At the r2SCAN+rVV10 level, a substrate-free ZrO<sub>2</sub> film with a thickness of 10 cation layers, cut parallel to the (101) plane of the polar Pca21 crystal (c as the polar axis, unpassivated, surface polarity assigned as cleaved) (remark: not checked against measurements; the film left that phase as it relaxed, and what it became depends on the search) shows an avg. cation Bader charge, cation layer no. 7 from positive polar face of 2.68 e, an avg. cation Bader charge, cation layer no. 8 from positive polar face of 2.68 e, an avg. cation Bader charge, cation layer no. 9 from positive polar face of 2.67 e and an avg. cation Bader charge, cation layer no. 10 from positive polar face of 2.59 e. According to r2SCAN+rVV10, a substrate-free Hf<sub>0.5</sub>Zr<sub>0.5</sub>O<sub>2</sub> film with a thickness of 16 cation layers, cut parallel to the (101) plane of the polar Pca21 crystal (spontaneous polarization along c, Hf/Zr/Hf/Zr plane sequence, bare slab) (remark: not checked against measurements; it may have no barrier to the lower form; only metastable) has an avg. cation Bader charge, cation layer no. 7 from positive polar face of 2.67 e, an avg. cation Bader charge, cation layer no. 8 from positive polar face of 2.67 e, an avg. cation Bader charge, cation layer no. 9 from positive polar face of 2.67 e, an avg. cation Bader charge, cation layer no. 10 from positive polar face of 2.67 e, an avg. cation Bader charge, cation layer no. 11 from positive polar face of 2.67 e and an avg. cation Bader charge, cation layer no. 12 from positive polar face of 2.67 e. At the r2SCAN+rVV10 level, a substrate-free HfO<sub>2</sub> film with a thickness of 8 cation layers, cut parallel to the (011) plane of the polar Pca21 crystal (polar direction [001], N substituting for lattice O (positive face) and adsorbed H⁺ (negative face), each at 1 per 37 Å² cell) (remark: not checked against measurements) shows an avg. cation Bader charge, cation layer no. 7 from positive polar face of 2.67 e and an avg. cation Bader charge, cation layer no. 8 from positive polar face of 2.61 e.